DFT results

compound, symmetry, case, functional, result
Ag8Al3, C2/m, "(001) surface plane, 10.1 Å film", DFT (PBEsol), density of states within about 0.2 eV of the Fermi energy 0.297 states/eV per atom
B8As3P5, Cm, -, r2SCAN meta-GGA, electron effective mass 0.30 m_0
HgInPSe, R3m, "(11-20) surface plane, 12.6 Å film", r²SCAN+SOC, calculated minimum direct band gap 0.961 eV
Hf2TiSiO8, I-4m2, "point defect Sb_Ti, 1 in 4", AM05, net magnetic moment of the simulation cell (spin only) 1 μB; largest atomic spin magnetic moment 0.280 μB
Hf3Zr6N, Cmc21, "(010) surface plane, 8.4 Å film", r2SCAN meta-GGA, density of states within about 0.2 eV of the Fermi energy 0.988 states/eV per atom
InGaP2, R-3m, "point defect In_P^{0} (next to 1 P), 32-atom cell", HSEsol, calculated HOMO-LUMO energy gap ΔE_HL 0.000 eV
TiW2NbSe8, P-6m2, -, optPBE-vdW, E_f -0.7 eV per atom
Ti3PtC2, P63/mmc, "neutral Ti vacancy (3-fold site), 48-atom cell, from the pure elements", r²SCAN+SOC, defect formation enthalpy ΔH_f 5.0 eV
SrLaGa2, P21/m, "(010) surface plane, 4.3 Å film", r²SCAN+SOC, calculated band-gap energy 0.0 eV
PrTlMo2O8, P4/nnc, -, Hartree-Fock, largest atomic spin magnetic moment 0.996 μB
LiAgAl2S4, I-4, -, rSCAN, E_f -1.2 eV per atom
CaCoS2O8, C2/m, -, r2SCAN meta-GGA, a 7.988 Å; lattice parameter b 5.238 Å; lattice parameter c 7.071 Å